First-principles data

Ti₃GeO₈ (Cmmm) (+2.4% isotropic strain within the (010) plane) was studied in hybrid DFT (HSE06), where its computed Eg equals 2.88 eV.
Within DFT (PBE), MnSi₂ (I4/mmm) (remark: without LO-TO splitting) is found to have a highest optical phonon frequency at Γ of 485 cm⁻¹.
CaZnAsI (Pmm2) was studied in HSE06@PBE, where its computed minimum vertical band gap equals 2.330 eV.
h-BN (+1.5% isotropic strain within the (0001) plane) was studied in non-SCC DFTB+LJ (tight binding) (remark: doubtful), where its harmonic average of the effective mass of holes over crystal directions equals 1.012 m_e.
Within PET-OMAD-S (machine-learned potential), Zr₄AlInN₂ (P6̄m2) is found to have a stiffness matrix element C44 of 86.02 GPa, a Poisson's ratio νH in the Hill approximation of 0.246, a longitudinal sound velocity vl (polycrystalline) of 5.954 km/s, an aggregate shear-wave velocity VS of 3.457 km/s and a θD from the mean sound velocity of 448.1 K.
SnGeO₄ (Cmmm) (+2% isotropic strain within the (001) plane) was studied in rigid-ion Morse (force field) (remark: without LO-TO splitting), where its highest optical phonon frequency at Γ equals 872 cm⁻¹.
Within DFT (PBE), InAlS₃ (R3c) (+3% shear, axes [112̄0] and [0001]) is found to have an average distance from each atom to its closest neighbor of 2.439 Å, a minimum first-shell distance around S of 2.396 Å and a distance from sulfur to the furthest atom in its first coordination sphere of 2.751 Å.
MoFe₂B₄ (Immm) was studied in DFT (r2SCAN), where its magnetization M equals 0.31 μ_B/atom.